Simulation summary

PBEsol+U+SOC run on M-type gadolinium tantalate (C2/c, #15), point defect Eu_{Gd}, site fraction 1/4 (remark: doubtful) finished: net μ_spin per cell = 26.82 μB, maximum spin magnetic moment on a single atom = 6.807 μB, largest absolute orbital contribution to an atom's magnetic moment = 1.507 μB
PBEsol+SOC run on AlHgCsF6 (P312, #149), neutral point defect Cs_{i}, 27 atoms per supercell (remark: doubtful: the run may have ended in a false, metastable or unconverged electronic or spin state) finished: net μ_spin per cell = 0.006 μB, maximum spin magnetic moment on a single atom = 0.013 μB
r2SCAN+rVV10 run on Sr2SnO4 (P42/ncm), Ga substituting for Sn, 1 in 4 finished: net μ_spin per cell = 1 μB, maximum spin magnetic moment on a single atom = 0.246 μB
PBEsol run on In5GaP2Sb4 (Pmm2), Cd substituting for In (site 4 of 5), 1 in 10 (remark: doubtful) finished: net μ_spin per cell = 0.184 μB, maximum spin magnetic moment on a single atom = 0.038 μB